Calculated properties

According to a mean-field microkinetic model on rev-vdW-DF2 (worse than guessing on published processes), thermal (plasma-free) ALD of W on W(110), WOCl4 + NH3 chemistry (doses: 10 Pa for 2 s then 100 Pa for 10 s, with 5 s purges) (remark: this model missed its lab check; saturation is unsure, as dense layers rebuild the surface; no growth of W, with solid WCl3 favoured; that may be false, as this functional puts deposition too far uphill) has a net W growth per cycle (200 °C) of 0.00 atoms/nm².